Calculated properties

Task: estimate the RPBE result for a S adatom on Co(0001).
Answer: shortest distance to an Co atom at the transition state of the lowest-barrier hop 2.16 Å, height above the topmost atom of the clean surface at the saddle point of the lowest-barrier hop 1.68 Å, Bader charge at the transition state for the most favourable hop -0.62 e and adatom local spin magnetic moment, magnitude, by Hirshfeld analysis at the saddle of the minimum-barrier hop 0.12 μB